Simulation summary

Compound  Symmetry  Method  Result
HgCP<sub>2</sub>  P2<sub>1</sub>/c  r2SCAN+rVV10  enthalpy of formation 0.6 eV atom⁻¹
Cs<sub>2</sub>NaLuF<sub>6</sub>  Fm-3m  r²SCAN  average volume per atom 18 Å3/atom